Simulation summary

Crystal; Symmetry; Case; Theory; Result
In₀.₆₅Sc₀.₃₅TaO₄; P2/c, monoclinic; configurationally random alloy; r2SCAN meta-GGA; E_form -2.93 eV/atom
K4 Mo4 O16 Th1; I4₁/a, tetragonal; (100) slab, outermost layer O (out of MoO), subsurface K, O, Mo (out of MoO) and 2 O; r2SCAN meta-GGA; theoretical surface band gap 4.31 eV